[HSE06 + SOC] Zn₀.₃₇₅Cd₀.₆₂₅S/AlP₀.₇₅Sb₀.₂₅ heterojunction on GaAs(110): hole barrier from the first layer into the second layer = -1.31 eV, computed energy gap of the first layer = 2.44 eV, computed energy gap of the second layer = 1.54 eV
[a dielectric-dependent hybrid + SOC] β-Al₀.₂₅In₀.₅Ga₁.₂₅O₃/β-Al₀.₂₅Ga₁.₇₅O₃ heterojunction on β-Al₀.₇₅In₀.₅Ga₀.₇₅O₃(010) (remark: this method failed a lab check: barrier for holes): hole barrier from the first layer into the second layer = 0.0652 eV
[a dielectric-dependent hybrid + SOC] PbZrO₃/LaScO₃ heterojunction on PbZrO₃(001): hole barrier from the first layer into the second layer = 0.754 eV, computed energy gap of the first layer = 3.49 eV, computed energy gap of the second layer = 6.04 eV
[a dielectric-dependent hybrid + SOC] BaTiO₃/Ba₀.₅Pb₀.₅TiO₃ heterojunction on Ba₀.₅Pb₀.₅TiO₃(001): hole barrier from the first layer into the second layer = -0.563 eV, computed energy gap of the first layer = 3.20 eV, computed energy gap of the second layer = 2.67 eV
[a dielectric-dependent hybrid + SOC] PbHfO₃/Sr₀.₅Pb₀.₅HfO₃ heterojunction on Ba₀.₅Ca₀.₅HfO₃(001): hole barrier from the first layer into the second layer = -0.0503 eV, computed energy gap of the first layer = 3.58 eV, computed energy gap of the second layer = 4.23 eV
[HSE06 + SOC] Ge/MgS heterojunction on In₀.₁₈₇₅Al₀.₁₈₇₅Ga₀.₆₂₅As(110): hole barrier from the first layer into the second layer = 3.26 eV, computed energy gap of the first layer = 0.436 eV, computed energy gap of the second layer = 4.35 eV
[HSE06 + SOC] Hg₀.₁₈₇₅Zn₀.₂₅Cd₀.₅₆₂₅S/Ge heterojunction on GaAs(110): hole barrier from the first layer into the second layer = -1.67 eV, computed energy gap of the first layer = 1.90 eV, computed energy gap of the second layer = 0.711 eV
[a dielectric-dependent hybrid + SOC] β-Ga2O3/β-In0.25Ga1.75O3 on β-Ga2O3(−201) (remark: this method failed a lab check: barrier for holes): hole barrier from the first layer into the second layer = -0.145 eV